Computed values

We ran Boltzmann equation in PET-MAD (on a structure that the potential relaxed and DFT didn't) on Bi2Te2S [R3m, no. 160] (temperature: 300) and found that its free path beyond which half of the heat is carried at 300 K by the Boltzmann equation in a learned potential is 18.4 nm.

When RaZrO3 [Pm-3m, no. 221] (temperature: 300) is calculated with Boltzmann equation in PET-MAD (on a structure that the potential relaxed and DFT didn't), the free path beyond which half of the heat is carried at 300 K by the Boltzmann equation in a learned potential is 5.9 nm.

We ran Boltzmann equation in PET-MAD (on a structure that the potential relaxed and DFT didn't) on Li3MgCd2As3 [I-4m2] (temperature: 300, grain: 50) and found that its free path beyond which half of the heat is carried at 300 K by the Boltzmann equation in a learned potential is 85.8 nm and its mean lattice thermal conductivity in grains of 50 nm at 300 K by the Boltzmann equation in a learned potential is 1.6 W/(m K).

We ran Boltzmann equation in PET-OMat (on a structure that the potential relaxed and DFT didn't) on SrZrV2O8 [I-4] (temperature: 300) and found that its free path beyond which half of the heat is carried at 300 K by the Boltzmann equation in a learned potential is 4.3 nm.

We ran Boltzmann equation in PET-OMat (on a structure that the potential relaxed and DFT didn't) on YVO4 [I4_1/amd, no. 141] (temperature: 300) and found that its free path beyond which half of the heat is carried at 300 K by the Boltzmann equation in a learned potential is 17.4 nm.

When half-Heusler TiPtGe [F-43m, no. 216] (temperature: 300) is calculated with Boltzmann equation in PET-OMAD (on a structure that the potential relaxed and DFT didn't), the free path beyond which half of the heat is carried at 300 K by the Boltzmann equation in a learned potential is 134.4 nm.

We ran Boltzmann equation in PET-MAD (on a structure that the potential relaxed and DFT didn't) on La2GaRhO6 [R-3, no. 148] (temperature: 300) and found that its free path beyond which half of the heat is carried at 300 K by the Boltzmann equation in a learned potential is 1.2 nm.

We ran Boltzmann equation in PET-MAD, on a structure that the potential relaxed and DFT didn't on Bi2InS4Cl [C2/m, no. 12] (temperature: 300) and found that its free path beyond which half of the heat is carried at 300 K by the Boltzmann equation in a learned potential is 4.9 nm.

We ran Boltzmann equation in PET-MAD (on a structure that the potential relaxed and DFT didn't) on CaPbO3 [Cmcm, no. 63] (temperature: 300) and found that its free path beyond which half of the heat is carried at 300 K by the Boltzmann equation in a learned potential is 16.2 nm.

When LaCuO2 [P6_3/mmc, no. 194] (temperature: 300) is calculated with Boltzmann equation in PET-MAD (on a structure that the potential relaxed and DFT didn't), the free path beyond which half of the heat is carried at 300 K by the Boltzmann equation in a learned potential is 108.1 nm.

When Zn2GaTaN4 [I-4] (temperature: 300, grain: 20) is calculated with Boltzmann equation in PET-OMAD (on a structure that the potential relaxed and DFT didn't), the free path beyond which half of the heat is carried at 300 K by the Boltzmann equation in a learned potential is 178.2 nm and the mean lattice thermal conductivity in grains of 20 nm at 300 K by the Boltzmann equation in a learned potential is 6.8 W/(m K).

When SrBePF [P4/nmm] (temperature: 300) is calculated with Boltzmann equation in PET-OMAD (on a structure that the potential relaxed and DFT didn't), the free path beyond which half of the heat is carried at 300 K by the Boltzmann equation in a learned potential is 15.5 nm.

When LiScF4 [I4_1md, no. 109] (temperature: 300) is calculated with Boltzmann equation in PET-MAD (on a structure that the potential relaxed and DFT didn't), the free path beyond which half of the heat is carried at 300 K by the Boltzmann equation in a learned potential is 5.3 nm.

We ran Boltzmann equation in PET-OMAD (on a structure that the potential relaxed and DFT didn't) on MgTi2O3 [R-3m, no. 166] (temperature: 300) and found that its free path beyond which half of the heat is carried at 300 K by the Boltzmann equation in a learned potential is 18.9 nm.

When K2CuP [Cmcm, no. 63] (temperature: 300) is calculated with Boltzmann equation in PET-OMAD (on a structure that the potential relaxed and DFT didn't), the free path beyond which half of the heat is carried at 300 K by the Boltzmann equation in a learned potential is 9.5 nm.

When LaZnAsO [P4/nmm, no. 129] (temperature: 300) is calculated with Boltzmann equation in PET-MAD (on a structure that the potential relaxed and DFT didn't), the free path beyond which half of the heat is carried at 300 K by the Boltzmann equation in a learned potential is 24.0 nm.

We ran Boltzmann equation in PET-OMat (on a structure that the potential relaxed and DFT didn't) on CeLu2O4Cl2 [I4/mmm, no. 139] (temperature: 300) and found that its free path beyond which half of the heat is carried at 300 K by the Boltzmann equation in a learned potential is 3.1 nm.

We ran Boltzmann equation in PET-MAD (on a structure that the potential relaxed and DFT didn't) on NaS [P2_1/c, no. 14] (temperature: 300) and found that its free path beyond which half of the heat is carried at 300 K by the Boltzmann equation in a learned potential is 10.7 nm.

We ran Boltzmann equation in PET-MAD (on a structure that the potential relaxed and DFT didn't) on CuAl4As3Se2 [I-4m2, no. 119] (temperature: 300) and found that its free path beyond which half of the heat is carried at 300 K by the Boltzmann equation in a learned potential is 76.9 nm.